- amorphous gallium-zinc oxide (5:1 Ga:Zn), Ga atom (neighbours O at 1.82, 1.86, 1.90 and 1.94 Å; nearest metal Ga at 2.94 Å; 2.2 Å from the defect) at an O vacancy (charge +2; the missing O was bonded to 3 Ga; nearest metals Ga at 2.2 Å, Ga at 2.3 Å, Ga at 2.4 Å, Ga at 2.9 Å and Ga at 3.3 Å): HSE06 ΔSCF on r²SCAN geometries (remark: not checked against measurements; a learned potential made the glass; without the cell's charged background, about 0.2 eV higher per unit of positive charge) Ga 2p core-level binding energy shift relative to the Ga average in the defect-free film 0.57 eV
- fluorinated α-Al2O3(0001), with 10.2 F per nm², ligand transfer F* + Al(CH3)3 → CH3* + AlF(CH3)2, which hands CH3 to a top Al atom (originally bonded to 2 O and 2 F; already with 2 CH3 in place of as many F), 1.37 nm² cell: r²SCAN+rVV10 (remark: this method missed its lab check on barriers; a lower path may exist; other bonds change too; the barrier may be largely the molecule's release from another site; the product has a lower form; the starting surface has a lower form) effective barrier including desorption, defined as the largest rise from any state to a later state 4.21 eV
- reaction Ti(CH<sub>3</sub>)Cl<sub>3</sub>* → TiCl<sub>3</sub>* + CH<sub>3</sub>* on Si-terminated C54-TiSi<sub>2</sub>(111) precovered with 5.9 I per nm², surface cell area 1.36 nm²: rev-vdW-DF2 (remark: this method missed its lab check on clean surfaces' barriers; the layer has a lower arrangement that the search missed; any barrier to entering the layer is left out; only an estimate, as no saddle converged) apparent activation energy relative to the gas-phase reactant 0.02 eV
- the reaction Zn(C2H5)2Cl* → Zn(C2H5)Cl* + C2H5* on W(110): harmonic transition-state theory on RPBE//rev-vdW-DF2 (remark: a bond is so stretched that an adsorbate may be little more than its pieces; the path may not begin at the reactant's pose; a reactant or product has no intact minimum; further bonds break past the saddle) 200 °C forward rate constant, log10(k/s⁻¹) 11.8, 300 °C forward rate constant, log10(k/s⁻¹) 11.8, 400 °C forward rate constant, log10(k/s⁻¹) 11.9